Simulation summary

With r²SCAN+rVV10, we obtain for tetragonal Hf0.5Zr0.5O2:Sc,P (P42/nmc, 6.25% Sc and 6.25% P relative to all cations) (0 GPa, Hf14Zr14Sc2P2O64 quasirandom supercell, single configuration) (remark: the tetragonal cell is distorted, and is tetragonal only on average) an effective CN of Sc of 6.1, a mean bond distance of Sc to its bonded neighbours of 2.141 angstrom, an effective CN of Hf of 6.4, a mean bond distance of Hf to its bonded neighbours of 2.121 angstrom, an effective CN of Zr of 6.4 and a mean bond distance of Zr to its bonded neighbours of 2.137 angstrom. Calculations on scandium- and hydrogen-doped tetragonal Hf0.5Zr0.5O2 (space group P42/nmc) with Sc on 3.12% of the cation sites and H on 1.56% of the anion sites (0 GPa, Zr16Hf15ScO63H quasirandom supercell, single configuration) with r²SCAN+rVV10 yield an effective CN of Sc of 6.7, a mean bond distance of Sc to its bonded neighbours of 2.149 angstrom, an effective CN of Hf of 6.6, a mean bond distance of Hf to its bonded neighbours of 2.139 angstrom, an effective CN of Zr of 6.7 and a mean bond distance of Zr to its bonded neighbours of 2.154 angstrom.